DFT results

Formula & Symmetry & Case & Functional & Remark & Result \\
\hline
Si3Ge2Sn & Imm2 & (100) surface, 8.1 Å film, hydrogen-capped & PET-OMAD-S (machine-learned potential) & - & γ (relative to bulk and molecular H$_2$) 0.220 J/m^2 \\
Li$_2$CdSnGe$_2$ & R3m, no. 160 & - & PET-OMAD-S (machine-learned potential) & without LO-TO splitting & highest phonon wavenumber at q = 0 (without LO–TO splitting) 322 cm^-1 \\
hexagonal H$_2$CdO$_2$ & - & neutral point defect Li$_{i}$, 30-atom simulation cell, with respect to the elemental phases & PBE+D3 & doubtful: it includes the strain energy of another functional's geometry & ΔE$_f$ -0.8 eV \\
hexagonal GdH$_3$O$_3$ & - & (0001) surface, 5.4 Å slab & DFT (PBE) & - & ionization potential 5.4 eV \\
WSiC$_2$ & R3m, no. 160 & neutral point defect V$_{Si}$, 28-atom simulation cell, with respect to the elemental phases & PET-MAD-S 1.6 (machine-learned potential) & - & ΔE$_f$ 4.1 eV \\
L12 Pd$_3$Fe & Pm$\bar{3}$m, no. 221 & (111) surface, 11.0 Å slab & DFT-LDA & doubtful & N(E) within ~0.2 eV of E$_F$ 1.013 states/eV per atom; spin polarisation near the Fermi level -37.21 % \\
lithium aluminum hydride & I4$_1$/a, no. 88 & neutral point defect Al$_{Li}$, 60 atoms/cell & SCAN & - & computed largest energy gap near the Fermi level 2.716 eV; computed electronic gap between occupied and empty levels 1.244 eV \\
CsRbFCl & P4mm, no. 99 & (110) surface, 9.5 Å slab & HSE03 & - & ionization potential 6.7 eV \\
In2GaP3 & I-4m2 & - & HSE06@PBE & - & computed direct gap E$_g$,dir 1.610 eV \\
CuPt-ordered In2PAs & R3m & neutral As interstitial, 28-atom cell & PBE+D3 & doubtful: the moment doesn't fit the electron count, so bands are partly filled on this k-mesh & computed electronic gap between occupied and empty levels 0.000 eV \\
Ti$_2$CN & R$\bar{3}$m, no. 166 & neutral point defect N$_{C}$, 28 atoms/cell & r2SCAN meta-GGA & - & N(E) within ~0.4 eV of E$_F$ 0.313 states/eV per atom \\
Nb$_3$B$_2$ & P4/mbm, no. 127 & - & DFT (PBE) & - & N(E) within ~0.4 eV of E$_F$ 0.319 states/eV per atom \\
HfNb$_2$Zr$_3$C$_3$N$_3$ & P31m, no. 157 & (10$\bar{1}$0) surface, 9.5 Å slab & r2SCAN meta-GGA & - & WF 3.6 eV \\
PtSSe & P3m1, no. 156 & point defect Ti$_{Pt}$ (next to 6 Se), 1-in-8 replacement & PBE+D3(BJ) & - & unit-cell edge length a 3.586 Å; unit-cell parameter c 10.68 Å; average distance from the dopant site to its 6 nearest neighbors 2.576 Å; per-atom volume change ΔV/V$_0$ 0.499 % \\
BaGe3 & P63/mmc & (10-11) surface, 3.8 Å film & DFT (PBE) & - & ionization potential 3.7 eV \\
ScGa3O6 & R3 & - & MACE-MPA-0 (machine-learned potential) & - & K$_0$ 181 GPa \\
TiW$_5$ & Cmmm, no. 65 & (010) surface, 20.2 Å slab & DFT (PBE) & - & N(E) within ~0.2 eV of E$_F$ 0.591 states/eV per atom \\
TaSnSe$_4$ & P2/m, no. 10 & - & DFT-LDA & - & N(E) within ~0.2 eV of E$_F$ 0.403 states/eV per atom \\
Janus SnSSe & P3m1, no. 156 & two-dimensional crystal, 2-layer slab & PBE+D3(BJ) & doubtful & ionization potential 6.4 eV \\
thallium metavanadate & Pbcm, no. 57 & (010) surface, 21.9 Å slab & HSEsol & - & computed direct gap E$_g$,dir 3.838 eV \\
ordered Zr$_{0.5}$Ti$_{0.5}$SnS$_4$ & C2/m, no. 12 & neutral point defect V$_{Sn}$, 24-atom simulation cell, with respect to the elemental phases & DFT (PBEsol) & - & ΔE$_f$ 2.3 eV \\
MgZn$_2$O$_3$ & P$\bar{3}$m1, no. 164 & +3% in-plane biaxial strain, (0001)-oriented (pseudocubic {111}) & DFT (PBEsol) & - & unit-cell edge length a 3.102 Å; unit-cell parameter c 7.179 Å \\
CaF2-type cobalt disilicide & - & - & WC & - & N(E) within ~0.4 eV of E$_F$ 0.369 states/eV per atom \\
LuAP & R3c, no. 161 & - & PBE+D4 & doubtful: it includes the strain energy of another functional's geometry & formation energy -3.4 eV/atom \\
BiSbSeTe$_2$ & C2/m, no. 12 & - & HSE06 hybrid DFT & doubtful: the gap is so narrow that the bands may be crossed or inverted & computed direct gap E$_g$,dir 0.067 eV \\
TaWN$_2$ & P3m1, no. 156 & neutral point defect W$_{Ta}$, biaxially strained by -1.2% in the (0001) plane, cell of 36 atoms & DFT (PBEsol) & - & N(E) within ~0.4 eV of E$_F$ 0.397 states/eV per atom \\
TiTaNbC3 & Imm2 & (010) surface, 6.7 Å film & DFT (PBE) & - & surface energy 1.5 J/m^2 \\
B3 aluminum phosphide & - & (110) surface, 15.5 Å slab & r2SCAN+D3(BJ) & - & EA 4.5 eV \\
ordered HfSn$_{0.5}$Si$_{0.5}$O$_4$ & I$\bar{4}$m2, no. 119 & neutral point defect V$_{Sn}$, 48 atoms/cell & DFT (PBEsol) & - & computed largest energy gap near the Fermi level 2.508 eV; computed electronic gap between occupied and empty levels 0.000 eV \\
Mg2Zn2SiGeO8 & Imm2 & - & rigid-ion Morse (force field) & - & volume 10 Å^3/atom \\
Hf$_5$Zr$_2$N$_7$ & R$\bar{3}$m, no. 166 & - & r2SCAN meta-GGA & - & formation energy -2.0 eV/atom \\
ordered PtCuTe$_{0.5}$S$_{1.5}$ & I4/mmm, no. 139 & - & DFT (PBE) & doubtful: it includes the strain energy of another functional's geometry & PtCuTe$_2$–PtCuS$_2$ mixing energy (P4/mmm endmembers as reference) 66.59 meV per atom \\